the gas-phase dissociative electron attachment e⁻ + Si(O)HBr → Si(O)H⁻ + Br; PBE0-D3(BJ)//ωB97X-D3(BJ) (remark: not checked against measurements); thermochemical threshold energy at 0 K: 1.83 eV
formation of SiCl(CH2)(CH3)2 and H2 from SiCl(CH3)3 and a free H atom via gas-phase abstraction; ωB97M-V//ωB97X-D3(BJ); Eckart tunneling factor at the highest transition state (100 °C): 4.4; Eckart tunneling factor at the highest transition state (200 °C): 2.4; Eckart tunneling factor at the highest transition state (300 °C): 1.8; Eckart tunneling factor at the highest transition state (400 °C): 1.6
4H-carborundum, complex formed by carbon-site oxygen and carbon-site oxygen, 4H polytype, charge +1, spin 1/2, on the hexagonal site of C and the hexagonal site of C, about C1 symmetry, nucleus: Si with 1 O at 1.68 Å, 2 C at 1.87 to 1.88 Å and 1 Si at 2.36 Å, 3.06 Å from the atom with the most spin; PBEsol on HSE06 geometries (remark: this charge is never the stable one; the isotropic part lacks core polarization); isotropic ²⁹Si hyperfine coupling a: -46.2 MHz; axial ²⁹Si hyperfine coupling b (A∥ = a + 2b): -8.84 MHz
P42/nmc tetragonal ZrO2, Er on 6.25% of cation sites, compensating O vacancies on 1.56% of O sites, Zr30Er2O63 SQS supercell, one configuration, matched to the polar phase's (001) plane at 0% biaxial strain, own lowest-energy orientation; DFT (LDA) (remark: not checked against measurements); mean optical permittivity: 5.47
the gas-phase dissociative ionization e⁻ + SiH3(iBu) → SiH2(iBu) + H⁺ + 2 e⁻; r2SCAN-D4//ωB97X-D3(BJ) (remark: not checked against measurements); thermochemical threshold energy at 0 K: 17.32 eV
amorphous form of Ga2O3, Ga atom (bonded to 4 O; 3.10 Å from the defect) at an O vacancy holding two H (charge +2; as one H on metal and a hydroxyl; the missing O was bonded to 3 Ga; nearest metals Ga at 1.8 Å, Ga at 1.8 Å, Ga at 2.6 Å, Ga at 3.1 Å and Ga at 3.5 Å); HSE06 on r2SCAN geometries (remark: such values missed their lab check; a learned potential made the glass); quadrupole coupling C_Q of ⁷¹Ga: -13.7 MHz
single gas-phase pair of neutral S and Tl atoms, minimum-energy electronic state among those found; scalar-relativistic r2SCAN; highest occupied orbital energy (0.3 Å apart): -2.35 eV; highest occupied orbital energy (0.35 Å apart): -2.30 eV; highest occupied orbital energy (0.4 Å apart): -2.07 eV; highest occupied orbital energy (0.45 Å apart): -2.88 eV; highest occupied orbital energy (0.5 Å apart): -2.62 eV; highest occupied orbital energy (0.6 Å apart): -2.42 eV
bixbyite indium sesquioxide, complex formed by indium-site silicon and an oxygen interstitial, charge +2, spin 1/2, on the In site with 6 O at a mean 2.19 Å, about C1 symmetry, nucleus: O with 1 O at 1.32 Å and 1 Si at 1.87 Å, part of the defect and with the most spin; DD-PBE0 on HSE06 geometries (remark: the sign means little, as η is near 1); quadrupole coupling eQVzz/h of ¹⁷O: -13.6 MHz
In/Nb co-substituted Pca2₁ HfO2 (In on 3.12% of cation sites, Nb on 3.12% of cation sites), σ = 0, Hf30InNbO64 SQS (one configuration), homogeneous P reversal through Pbcm, O anions traversing the metal planes; DFT (LDA) (remark: the same calculation in r2SCAN+rVV10 missed its lab check; real films switch at far lower fields); intrinsic coercive field from the path's steepest slope (forward): 19.4 MV/cm; intrinsic coercive field from the path's steepest slope (backward): 20.4 MV/cm
NH2⁻ loss from SnCl2(NH2)2⁻ to form SnCl2(NH2) in the gas phase; ωB97M-V//ωB97X-D3(BJ) (remark: not checked against measurements); dissociation energy at 0 K: 3.95 eV
low-cristobalite SiO2(101) with 4.9 single silanol groups per square nanometre, reaction O-InMe2* + H2O + H2O → O-InMe(OH)* + CH4 + H2O (co-reactant's ligand exchange; following O-H* + InMe3 → O-InMe2* + CH4; the grafted In is bonded to one O and one OH of the surface), cell cross-section 1.63 nm² parallel to the surface; r2SCAN+rVV10; H-O distance at the transition state (a bond that the reaction forms): 1.01 Å; H-C distance at the transition state (a bond that the reaction forms): 1.44 Å; In-O distance at the transition state (a bond that the reaction forms): 2.10 Å; O-H distance at the transition state (a bond that the reaction breaks, shorter of two): 1.23 Å; O-H distance at the transition state (a bond that the reaction breaks, longer of two): 1.58 Å; In-C distance at the transition state (a bond that the reaction breaks): 2.32 Å
Cu2Al3 (P-3m1), averaged over orientations, single crystal with fully diffuse surfaces; r2SCAN + a Boltzmann size-effect model (remark: not checked against measurements; its bulk resistivity comes from a calculation that missed its lab check); thin-film resistivity at 295 K (5 nm thick): 19.2 μΩ cm; thin-film resistivity at 295 K (10 nm thick): 13.3 μΩ cm; thin-film resistivity at 295 K (20 nm thick): 10.0 μΩ cm; thin-film resistivity at 295 K (50 nm thick): 7.88 μΩ cm
an isolated pair of neutral Sn and Lu atoms, lowest electronic state found, relative to the separate atoms; scalar-relativistic LDA (remark: not checked against measurements); interaction energy (2.6 Å apart): -2.684 eV
Mo(C2H5)* → Mo* + C2H5* on the Mo(110) surface; optB88-vdW//rev-vdW-DF2 (remark: this method puts whole depositions too far uphill); reaction energy (each species adsorbed separately): -0.32 eV
(001)-oriented monoclinic HfO2 on amorphous SiO2, Hf atom (bonded to 6 O at 2.10 to 2.52 Å and 1 Hf at 3.81 Å; 1.9 Å from the defect's centre; 1.4 Å into the monoclinic HfO2 from the interface) at an O vacancy (charge -1; spin moment 1 μB; 1.5 Å into the monoclinic HfO2 from the interface) in a stack; r2SCAN ΔSCF on HSE06 geometries (remark: atoms' shifts narrowly missed their lab check; one small model of the interface; the mean of any spin-split line; the frozen core made Hf's shifts 21% too large in test molecules); core-level Hf 4f binding-energy shift (relative to the same atom without the defect): -2.11 eV
gaseous LaOBr, name: bromooxolanthanum; binary-encounter-Bethe (BEB) theory on Hartree-Fock orbitals with an ωB97M-V threshold (remark: not checked against measurements; Hartree-Fock's electronic state may differ from DFT's); total electron-impact ionization cross section at 70 eV: 11.5 Å²; total electron-impact ionization cross section at 100 eV: 11.0 Å²; total electron-impact ionization cross section at 200 eV: 8.55 Å²; total electron-impact ionization cross section at 500 eV: 4.94 Å²; total electron-impact ionization cross section at 1000 eV: 2.97 Å²
gas-phase reaction PH2Me → PH2 + Me; a collision-limit estimate on ωB97M-V//PBE0-D3(BJ) (remark: not checked against measurements); log10 of an upper bound on the high-pressure rate constant in s⁻¹ (200 °C): -15.7; log10 of an upper bound on the high-pressure rate constant in s⁻¹ (300 °C): -9.8; log10 of an upper bound on the high-pressure rate constant in s⁻¹ (400 °C): -5.7
one Ni atom on free-standing pristine graphene sheet under 4% biaxial tension, at the relaxed adatom position; r2SCAN+rVV10; Bader charge of Ni: 0.52 e; Hirshfeld moment of Ni: 0.00 μB; net spin moment: 0 μB; shortest Ni-C distance: 2.08 Å
O at the Σ5 (210)[001] symmetric tilt grain boundary of Ir (fcc), interstitial, 3.03 solute atoms/nm²; r2SCAN + Landauer transport (remark: this method missed its lab check on pure metals' clean boundaries; the solute changed the boundary's structure); specific resistance added to the clean boundary's: 0.212 fΩ m²; specific resistance: 0.670 fΩ m²; mean electron reflection probability: 57.8 %; Landauer conductance per area: 0.8638 ×10¹⁵ S/m²
YB4 (P4/mbm), r2SCAN structure; r2SCAN + Boltzmann transport with a constant relaxation time (remark: this method missed its lab check on Hall coefficients for a constant mean free path; so anisotropic that a polycrystal's value can lie far from the mean); ordinary weak-field Hall coefficient at 295 K (negative if electron-like) (field along a): -3.46 ×10⁻¹⁰ m³/C; ordinary weak-field Hall coefficient at 295 K (negative if electron-like) (field along c): -20.9 ×10⁻¹⁰ m³/C; ordinary weak-field Hall coefficient at 295 K (negative if electron-like) (averaged over directions): -9.28 ×10⁻¹⁰ m³/C
H2O + SiH(GeH3)2(SiH3) → SiH(OH)(GeH3)(SiH3) + GeH4 (in water), 1 M undissociated species in pure water, implicit solvent only; r2SCAN-D4/SMD//B3LYP-D4 (remark: checked against only a few measurements); Gibbs energy of reaction at 25 °C: -43.2 kJ/mol
unsupported 5-cation-layer HfO2 (101) slab cleaved from the tetragonal P42/nmc phase, indices w.r.t. 3.6×3.6×5.2 Å cell, O swapped for 2 F on both sides, 2× per side per 45 Å²; r2SCAN+rVV10 (remark: not checked against measurements; it may have no barrier to the lower form; only metastable); mean bond length of O bound to 3 cations (at the surface): 2.12 Å; mean Bader charge of O bound to 3 cations (at the surface): -1.31 e; mean bond length of O bound to 4 cations (at the surface): 2.24 Å; mean Bader charge of O bound to 4 cations (at the surface): -1.34 e
the reaction CH2NH* → CH2* + NH* on Al/Rh-terminated RhAl(110); optB88-vdW//rev-vdW-DF2 (remark: not checked against measurements); reaction energy (each species adsorbed separately): -0.01 eV
missing O atom near the interface of an Al2O3 film on GaN(0001), 2.7 Å into the amorphous Al2O3 from interface 1, the Ga face, (0001), of GaN against Al2O3, total charge 0, reaction: the O vacancy + H2 → 2 H on its cations; HISS (remark: one path at one site in one model; the reactants have a lower arrangement; not checked against measurements); forward barrier: 0.30 eV; reaction energy (final less initial state): -1.52 eV
zinc-blende Ge0.5Si0.5, germanium-site magnesium, ordered host, defect in charge state -2, excluding free-carrier scattering; PBEsol (partly with r2SCAN force constants) + T-matrix and Boltzmann transport (remark: the same calculation in r2SCAN missed its lab check on dopants that give free carriers; the change in the bonds probably reaches beyond the atoms calculated; the real, disordered material conducts heat much less well); threshold defect concentration (lowering the lattice thermal conductivity at 300 K by 10%): 3.3e+18 cm⁻³; threshold defect concentration (lowering the lattice thermal conductivity at 300 K by 50%): 5.7e+19 cm⁻³
wurtzite gallium(III) nitride (P6_3mc, hexagonal), tungsten interstitial defect, charge +3, spin 1/2, about Cs symmetry, nucleus: Ga with 3 N at 1.94 to 1.95 Å, 1 W at 2.40 Å and 5 Ga at 2.48 to 2.56 Å, part of the defect, 2.4 Å from the atom with the most spin; PBEsol on HSE06 geometries (remark: the isotropic part lacks core polarization); isotropic ⁶⁹Ga hyperfine coupling a: -286 MHz; axial ⁶⁹Ga hyperfine coupling b (A∥ = a + 2b): -5.41 MHz
a random bcc W0.917Ru0.083 alloy; DFT-r2SCAN; mean Bader charge of W: 0.07 e; mean Bader charge of Ru: -0.72 e
Ca7Tl3N2 (Cmmm, orthorhombic), at the r2SCAN equilibrium geometry, lattice constants ordered c < a < b; PBEsol + Boltzmann transport with a constant mean free path (remark: the same calculation in r2SCAN missed its lab check; a component's sign depends on the scattering that is assumed; may not be converged; so anisotropic that a polycrystal's value can lie far from the mean); ordinary weak-field Hall coefficient at 295 K (negative if electron-like) (field along a): -0.689 ×10⁻¹⁰ m³/C; ordinary weak-field Hall coefficient at 295 K (negative if electron-like) (field along b): 0.865 ×10⁻¹⁰ m³/C; ordinary weak-field Hall coefficient at 295 K (negative if electron-like) (field along c): 14.7 ×10⁻¹⁰ m³/C; ordinary weak-field Hall coefficient at 295 K (negative if electron-like) (averaged over directions): 4.96 ×10⁻¹⁰ m³/C
water interstitial (H2O or 2 OH) in amorphous In-Ga-Zn oxide of atomic ratio In:Ga:Zn = 4:2:3, at a site beside a void where it rests at charge 0 as two hydroxyls, with O bonded to In at 2.19 Å, In at 2.19 Å, Ga at 2.29 Å, and O bonded to In at 2.13 Å, In at 2.16 Å; HISS (remark: a learned potential made the glass; not checked against measurements, and a related check on crystals missed; one site in one model); energy as two hydroxyls less that as the whole molecule: -0.26 eV
gaseous BF3(NH3), name: amminetrifluoroboron; ωB97M-V without VV10//ωB97X-D3(BJ); dipole moment: 6.08 D
BH* on Ru(10-11), 0.93 nm² of surface per periodic cell; rev-vdW-DF2; mean formation energy per adsorbate (1.1 per nm², against BH3(g) and H2(g)): -2.44 eV; mean formation energy per adsorbate (4.3 per nm², against BH3(g) and H2(g)): -2.36 eV; mean formation energy per adsorbate (7.6 per nm², against BH3(g) and H2(g)): -2.23 eV; mean formation energy per adsorbate (9.7 per nm², against BH3(g) and H2(g)): -2.14 eV; mean formation energy per adsorbate (11.9 per nm², against BH3(g) and H2(g)): -2.09 eV; mean formation energy per adsorbate (15.1 per nm², against BH3(g) and H2(g)): -2.03 eV
gaseous Zn(Me-amd)2, name: bis(N,N'-dimethylacetamidinato)zinc; PBE0-D3(BJ)//ωB97X-D3(BJ) (remark: not checked against measurements); vertical ionization energy: 6.82 eV; adiabatic ionization energy: 6.79 eV